Computed values

An ultrathin sheet of HfTiAs2Br2 (Pm, no. 6) (2 layers) was studied in HSEsol, where its calculated Eg equals 1.04 eV.